Calculated properties

PBE gives Nb4TiCN4 (R3m) a formation enthalpy of -1.05 eV/atom.

PBE predicts that α-Al2O3 has a formation enthalpy of -2.97 eV/atom. When it is measured, the formation enthalpy is -1674 kJ/mol, or -3.47 eV/atom (Cr2O3 type, 298 K).

PBE+D4 gives ordered ZnS0.5Se0.5 (P3m1) (P3m1 order with 25% unlike pairs) (remark: doubtful: it includes the strain energy of another functional's geometry) a formation enthalpy of -0.82 eV/atom.

r2SCAN predicts that TiHf2NbSe8 (Cmm2) has a formation enthalpy of -1.17 eV/atom.